{"compound": "Nb4TeSe", "space_group": "Imma", "method": "HISS", "density of states N(E) averaged over approximately EF ± 0.4 eV [states/eV per atom]": 0.457}
{"compound": "WAlSe₄", "space_group": "Cmmm", "method": "r2SCAN+SOC", "density of states N(E) averaged over approximately EF ± 0.4 eV [states/eV per atom]": 0.593}
{"compound": "Zr₆SnSi", "space_group": "Pm3̄", "method": "PBEsol", "density of states N(E) averaged over approximately EF ± 0.4 eV [states/eV per atom]": 1.231, "polycrystalline shear modulus in the Voigt-Reuss-Hill approximation [GPa]": 43.56, "VRH Young's modulus [GPa]": 115.9, "frequency of the highest optical mode at Γ in the computed cell [cm^-1]": 229.9, "E_mix (ref. Zr₃Si and Zr₃Sn, both Pm3̄n) [meV per atom]": 15.71, "polycrystalline Poisson's ratio ν (Hill average)": 0.331}
{"compound": "Ti3Ni3In2Ga", "space_group": "Amm2", "method": "LDA", "density of states N(E) averaged over approximately EF ± 0.4 eV [states/eV per atom]": 0.707}
{"compound": "In₃Sn₂PbSb₃", "space_group": "R3", "method": "HSE06", "density of states N(E) averaged over approximately EF ± 0.4 eV [states/eV per atom]": 0.329, "polycrystalline shear modulus in the Voigt-Reuss-Hill approximation [GPa]": 18.06, "VRH Young's modulus [GPa]": 46.01, "frequency of the highest optical mode at Γ in the computed cell [cm^-1]": 132.1, "E_mix (ref. InSnSb and InPbSb, both P3m1) [meV per atom]": 3.825, "polycrystalline Poisson's ratio ν (Hill average)": 0.274}
{"compound": "TaMo3Se7Te", "space_group": "P3m1", "system": "at 4.5 GPa", "method": "LDA", "density of states N(E) averaged over approximately EF ± 0.4 eV [states/eV per atom]": 0.237}
{"compound": "Al₂Ga₂N₂AsSb", "space_group": "Pmm2", "method": "LDA", "density of states N(E) averaged over approximately EF ± 0.4 eV [states/eV per atom]": 0.177, "frequency of the highest optical mode at Γ in the computed cell [cm^-1]": 763.6}
{"compound": "Zr₅MoN₆", "space_group": "P6̄m2", "method": "HSE06", "density of states N(E) averaged over approximately EF ± 0.4 eV [states/eV per atom]": 0.317}
{"compound": "RhCu₄", "space_group": "C2/m", "method": "r²SCAN", "density of states N(E) averaged over approximately EF ± 0.4 eV [states/eV per atom]": 0.571, "frequency of the highest optical mode at Γ in the computed cell [cm^-1]": 270.0}
{"compound": "YSc₂Rh₃Ni₆", "space_group": "C2/m", "method": "r²SCAN", "density of states N(E) averaged over approximately EF ± 0.4 eV [states/eV per atom]": 0.748, "spin polarisation near the Fermi level [%]": -39.44, "frequency of the highest optical mode at Γ in the computed cell [cm^-1]": 269.4, "largest local spin magnetic moment μ_spin [μB]": 0.587, "E_mix (ref. ScRhNi₂ and YRhNi₂, both P4/mmm) [meV per atom]": 7.194}
{"compound": "Sr3TiAl2O9", "space_group": "P-3m1", "method": "r²SCAN", "density of states N(E) averaged over approximately EF ± 0.4 eV [states/eV per atom]": 0.545}
{"compound": "In₃N₂P", "space_group": "P3m1", "method": "PBEsol", "density of states N(E) averaged over approximately EF ± 0.4 eV [states/eV per atom]": 0.076}
{"compound": "Ti₃Fe₂Ni", "space_group": "P4/mmm", "method": "HISS", "density of states N(E) averaged over approximately EF ± 0.4 eV [states/eV per atom]": 0.501}
{"compound": "MnRh₂Sn", "space_group": "I4/mmm", "method": "revTPSS", "density of states N(E) averaged over approximately EF ± 0.4 eV [states/eV per atom]": 0.317, "largest local spin magnetic moment μ_spin [μB]": 3.846}
{"compound": "TiZrBi", "space_group": "I4/mmm", "method": "r²SCAN", "density of states N(E) averaged over approximately EF ± 0.4 eV [states/eV per atom]": 1.023}
{"compound": "Y₃Cu₂PdIn₃", "space_group": "P6̄2m", "method": "HISS", "density of states N(E) averaged over approximately EF ± 0.4 eV [states/eV per atom]": 0.430, "polycrystalline shear modulus in the Voigt-Reuss-Hill approximation [GPa]": 40.11, "VRH Young's modulus [GPa]": 103.9, "elastic constant C11 [GPa]": 140.8, "elastic constant C12 [GPa]": 45.27, "elastic constant C13 [GPa]": 75.25}